Calculations on Sc3HfZr2FeTe2 (Pm) with PBEsol (remark: doubtful: it includes the strain energy of another functional's geometry) yield a ΔH_mix relative to Sc3Zr3FeTe2 (Amm2) and Sc3Hf3FeTe2 (Amm2) of -8.791 meV/atom.